## zincblende ZnSe (F-43m), F interstitial, lowest-energy state along the hop path
r2SCAN results
remark: not checked against measurements
relaxation volume in charge state -1 with the Fermi level at the valence band maximum: 5.1 Å³
relaxation volume ΔV_rel of the -1 charge state, Fermi energy at the conduction band edge: -5.4 Å³

## amorphous indium gallium oxide with an atomic In:Ga ratio of 1:1, O atom (bonded to 3 In; 3.83 Å from the defect) at interstitial H (charge -1; as H on metal; nearest metals Ga at 1.6 Å, In at 2.0 Å, Ga at 2.7 Å, In at 2.7 Å and Ga at 3.3 Å)
r2SCAN results
remark: not checked against measurements; a learned potential made the glass; usually not the lowest form at this charge; without the cell's charged background, about 0.2 eV higher per unit of positive charge; with the core hole its sign may differ
initial-state O 1s core-level shift (CLS) from the mean O binding energy in the defect-free film: -0.61 eV
initial-state O 1s core-level binding energy shift relative to the same atom in the defect-free structure: 0.16 eV

## hexagonal La2O3, substitutional N impurity at the O site, spin-polarized, total moment 0 μB at charge state +1 and 1 μB at charge state 0, not the lowest-energy structure but a metastable one at charge state 0
r2SCAN + one-dimensional multiphonon theory with HSE06 coupling results
remark: one charge is never the lowest (negative U); from an extrapolated curve; such values missed their lab check badly, and real capture can be far faster
electron capture cross section by direct multiphonon emission at 300 K for the defect in charge state +1: 9.5e-15 cm²

## ZnInGaO4 (R3m), substitutional Sb impurity at the Zn site, modeled as ordered, q = +3 defects at 1E20/cm³, no phonon scattering by electrons or holes
r2SCAN + T-matrix and Boltzmann transport results
remark: this method missed its lab check on dopants that give free carriers; the real, disordered material conducts heat much less well
average mass-only phonon-defect scattering rate at 1.5 THz: 0.60 ns⁻¹

## third transition state in the aqueous cleavage of the Ta-O bond of TaO(OH)2-OTaO(OH)2 (a cluster model of Ta2O5) by oxalic acid, 3 further explicit waters, etchant at 1 mol/L, a path on which the metal first binds the new group; at this point: 2 H transfers
ωB97M-V/SMD//B3LYP-D4 results
Wiberg bond index of the Ta–O bond to the leaving group: 0.69
IAO partial charge of the central Ta: 2.01 e
charge of the departing O atom in the intrinsic atomic orbital basis: -0.83 e

## β-Si3N4(0001) substrate with 6.0 OH sites/nm² and 6.0 NH sites/nm², ordered monolayer of the silanetriol C11H24O3Si (O-H* + R-Si(OH)3 → O-Si(OH)2R* + H2O, R = undec-10-enyl), 2 molecules/nm², 1 per cell
optB88-vdW on rev-vdW-DF2 geometries results
remark: this kind of calculation missed its lab check; such changes were mostly too negative; the silanes aren't cross-linked
work function shift ΔΦ on coating (vacuum-level step, excluding band bending): -0.35 eV

## a regular Si-O bond near the interface of amorphous HfO2 on amorphous SiO2, 1.3 Å into the amorphous SiO2 from interface 1, total charge 0, reaction: among the atoms of Si-O + HCl, a step that breaks Cl-H and forms O-H and Si-Cl
HSE06 results
remark: one path at one site in one model; a more direct path may be much lower; the climb out of an intermediate well exceeds this barrier; more than one step, with one saddle converged; not checked against measurements
barrier height for the reverse reaction: 0.18 eV

## amorphous indium gallium oxide with an atomic In:Ga ratio of 1:2, In atom (bonded to 5 O at 2.07 to 2.27 Å), undefected host, quenched structure no. 7
HSE06 on r2SCAN geometries results
remark: such values missed their lab check, which had only other elements; a learned potential made the glass
QCC C_Q for In-115: 316 MHz

## wurtzite AlN, vacancy-Be pair (V_N–Be_Al), charge +2, atom: Be with 3 N at 1.69 to 1.70 Å, part of the defect
r2SCAN ΔSCF results
remark: such values missed their lab check, which had only other elements
ΔE_B(Be 1s) relative to Be_Al (q = -1): 1.48 eV

## the gas-phase abstraction Mo((CH3)3CN)2Cl2 + SiH3 → Mo((CH3)3CN)2Cl + SiH3Cl
ωB97X-D3(BJ) results
entropy of activation at 298 K with respect to the free reactants (doublet channel, 1 bar standard state): -155.4 J/(mol K)
ΔE_ZPE (doublet TS minus separated reactants): 9.3 kJ/mol

## MgO (Fm-3m), B on Mg's site next to a vacancy of O, charge 0, spin 1/2, about Cs symmetry, nucleus: Mg with 5 O at 2.05 to 2.13 Å and 1 B at 2.48 Å, 2.48 Å from the atom with the most spin, mean of 2 alike
PBEsol on HSE06 geometries results
remark: the isotropic part lacks core polarization
isotropic part of the ²⁵Mg hyperfine tensor: -8.51 MHz
²⁵Mg axial hyperfine parameter b (A∥ = a + 2b): -0.82 MHz

## 4H-SiC (P63mc), Al on Si's site next to B on C's site, 4H polytype, charge -1, spin 1/2, on the hexagonal site of Si and the quasi-cubic site of C, about Cs symmetry, nucleus: C with 3 Si at 1.85 Å and 1 Al at 1.96 Å, 3.29 Å from the atom with the most spin
PBEsol on HSE06 geometries results
isotropic HFCC for ¹³C: 6.39 MHz
b(¹³C) (where A∥ = a + 2b): 3.35 MHz
net spin within the atom's Voronoi cell: 0.031 electrons

## the reactant complex of the gas-phase protolysis Al(CH3)2(NH2) + NH3 → Al(CH3)(NH2)2 + CH4, singlet
r2SCAN-D4//ωB97X-D3(BJ) results
remark: not checked against measurements
enthalpy change from the free reactants at 298 K: -85.5 kJ/mol

## amorphous In2O3, O atom (bonded to 3 In; to 4 In without the defect; 1.62 Å from the defect) at an O vacancy (charge +2; the missing O was bonded to 3 In; nearest metals In at 2.1 Å, In at 2.2 Å, In at 2.4 Å, In at 2.8 Å and In at 3.3 Å)
HSE06 on r2SCAN geometries results
remark: such values missed their lab check; a learned potential made the glass
¹⁷O quadrupole coupling constant (C_Q): 4.79 MHz

## the reaction CHCHCCH* + O* → CHCCHC* + OH* on Ir(100)
harmonic transition-state theory on r2SCAN+rVV10//rev-vdW-DF2 results
remark: the same calculation in rev-vdW-DF2 missed its lab check on barriers
200 °C forward rate constant per site at unit coverages, log10(k/s⁻¹): 3.2
300 °C forward rate constant per site at unit coverages, log10(k/s⁻¹): 4.8
400 °C forward rate constant per site at unit coverages, log10(k/s⁻¹): 6.0
log10 k_b (s⁻¹ per site, unit coverages) at 300 °C: 5.4

## CuAu-I ordered InGaAs2 (P-4m2), Zn-Sn pair (Zn_Ga–Sn_In), In and Ga in alternate (001) planes (the real alloy is mostly random), charge 0, atom: Sn with 4 As at 2.60 to 2.63 Å, part of the defect
HSE06 ΔSCF on r2SCAN geometries results
remark: such values missed their lab check, which had only other elements; one k-point can split like atoms by about 0.3 eV
ΔE_B(Sn 3d) relative to Sn_In (q = +1): -0.26 eV

## SF4 on clean monoclinic HfO2(-111), coverage 0.76 per nm², reacted: split into SF3 (on Hf and O) and F (on Hf), 1 S-F bond opened
ωB97M-V//r2SCAN+rVV10 results
remark: not checked against measurements; other products may be lower
reactive adsorption energy from the gas (negative if exothermic): -2.91 eV

## Ni(iPr-amd)2* → Ni(CH3CH(CH3)NC(CH3)NC(CH3)CH3)(iPr-amd)* + H* on Al/Ni-terminated NiAl(110) in the presence of 7.3 preadsorbed CH3 per nm², 1.64 nm² cell, iPr-amd: N,N'-diisopropylacetamidinate
harmonic transition-state theory on optB88-vdW//rev-vdW-DF2 results
remark: the same calculation in rev-vdW-DF2 missed its lab check on clean surfaces' barriers; may be too fast, as any rise to the separated fragments isn't counted
base-10 logarithm of the forward reaction rate constant in s⁻¹ at 200 °C: -0.2
base-10 logarithm of the forward reaction rate constant in s⁻¹ at 300 °C: 2.0
base-10 logarithm of the forward reaction rate constant in s⁻¹ at 400 °C: 3.5
log10 γ (reaction probability per gas-phase collision with the surface, no blocking by the layer, 300 °C): -5.1

## non-crystalline SiO2 layer over a non-crystalline InGaZnO4 underlayer, Ga atom (bonded to 3 O at 1.85 to 1.94 Å and 2 Zn at 2.74 to 2.79 Å; 1.6 Å from the defect's centre; 2.8 Å into the amorphous InGaZnO4 from the interface) at an O vacancy (charge 0; 2.2 Å into the amorphous InGaZnO4 from the interface) in a stack
PBEsol ΔSCF on HSE06 geometries results
remark: atoms' shifts narrowly missed their lab check; one small model of the interface
ΔBE(Ga 2p) vs. the interior mean of defect-free amorphous InGaZnO4: 0.02 eV
Ga 2p initial-state shift with respect to the average binding energy in the interior of the amorphous InGaZnO4 without the defect: 0.57 eV
final-state shift ΔE_FS(Ga 2p) vs. the mean line inside a-InGaZnO4 without the defect: -0.55 eV

## a Mo vacancy near the interface of amorphous SiO2 on monolayer MoS2, 3.1 Å into the monolayer MoS2 from interface 2, at a site bonded to 6 S
HSE06+D3(BJ) results
remark: one site in one model; includes a wider rearrangement of the stack; the carrier is trapped on other atoms nearby; not converged with the cell's size; this method missed its lab check
thermodynamic transition level ε(0/-1) relative to the valence band maximum of amorphous SiO2: 3.60 eV
depth of the (0/-1) defect level below the conduction band edge of amorphous SiO2: 3.87 eV

## reaction 11/4 Hf(N(CH3)2)4(g) + 1/2 Si2Cl6(g) → Hf2Si(s) + 3/4 HfCl4(g) + 11 CH3NCH2(g) + 11/2 H2(g)
optB88-vdW//rev-vdW-DF2 results
remark: this method missed its lab check, putting depositions too far uphill
ΔE_elec of reaction: 14.64 eV
ΔG_rxn (200 °C, each gas at 1 bar): 3.38 eV
ΔG_rxn (300 °C, each gas at 1 bar): 1.42 eV
ΔG_rxn (400 °C, each gas at 1 bar): -0.54 eV

## single Cr adatom on a freestanding 1T-HfS2 monolayer
dielectric-dependent range-separated hybrid r2SCAN results
remark: depends on the cell's size; a charge is only barely stable; such values missed their lab check
(2-/-) defect level above the top of the valence band: 3.02 eV
(2-/-) defect level below the bottom of the conduction band: 0.03 eV
absolute (-1/-2) transition level (vacuum level = 0): -4.47 eV

## NiSi(010) (clean surface, Pnma indexing, b = shortest axis), C atom (bonded to 3 H and Al, and to Ni of the surface) of intact adsorbed AlMe2(OiPr), coverage 0.44 × 10¹⁴ cm⁻²
PBEsol ΔSCF on r2SCAN+rVV10 geometries results
remark: its lab check passed, but had no case like this; the thin slab distorts; the surface is metastable, as it has a lower form; at best metastable, as a reacted form is lower
C 1s core-level binding energy (CLBE, Fermi-level reference, aligned to one measured peak): 283.70 eV

## amorphous oxide with a metal composition of In:Ga:Zn = 3:2:1, O atom (bonded to 2 In, 1 Ga and 1 Zn at 1.98 to 2.11 Å), undefected host, quenched structure no. 8
r2SCAN results
remark: such values missed their lab check; a learned potential made the glass
¹⁷O quadrupole coupling constant (C_Q): 4.28 MHz
asymmetry parameter η of the electric field gradient tensor: 0.27